Computed values

Ba2Cu3O5 (010) in Immm (d_slab = 5.9 Å) was studied in GGA-PBEsol, where its work function Φ equals 3.85 eV.